First-principles data

monolayer MoS2 with an adsorbed Re_3 cluster, most stable of the structures adsorbed flat by r²SCAN+rVV10 -> shortest Re-Re distance within the cluster 2.19 Å, shortest distance to a surface S atom 2.19 Å, net Bader charge on the cluster 1.18 e, net Hirshfeld spin moment on the cluster 0.9 μB, adhesion energy against the free cluster frozen in this shape (positive if bound) 4.24 eV
Re2 cluster on Ta(110), most stable of the structures adsorbed flat by r²SCAN+rVV10 -> shortest Re-Re distance within the cluster 2.55 Å, shortest distance to a surface Ta atom 2.41 Å, net Bader charge on the cluster -1.58 e, net Hirshfeld spin moment on the cluster 0.0 μB, adhesion energy against the free cluster frozen in this shape (positive if bound) 12.02 eV
Re6 cluster on Cu(111), most stable three-dimensional or standing geometry by r²SCAN+rVV10 -> shortest Re-Re distance within the cluster 2.34 Å, shortest distance to a surface Cu atom 2.49 Å, net Bader charge on the cluster 0.53 e, net Hirshfeld spin moment on the cluster 1.6 μB, adhesion energy against the free cluster frozen in this shape (positive if bound) 12.56 eV